Calculated properties

| compound | space group | case | theory | remark | result |
|---|---|---|---|---|---|
| hexagonal lanthanum oxide | P-3m1, no. 164 | zirconium replacing lanthanum complexed with an oxygen interstitial, charge -1, C3 but nearly C3v symmetry | r2SCAN | - | length of the defect's O-Zr bond 1.930 Å; net spin magnetic moment 0 μ_B |
| hydroxylated monoclinic ZrO2(-111), with 4.5 bridging OH per nm² | - | surface O atom (bonded to Zr, and to Zr of the adsorbate; 0.4 Å above the adsorbate-free surface's top heavy atom) beside the adsorbed product of the step O-Zr(C5H5)(NMe2)2* + O3 → O-Zr(NMe2)2(C5H5O3)* (earlier: ZrCp(NMe2)3 binds at O-H and loses NMe2 as HNMe2), coverage 0.75 per nm² | r2SCAN+rVV10 | the product may have lower forms | d(O–Zr) 2.06 Å; bond length between surface O and adsorbate Zr 1.89 Å |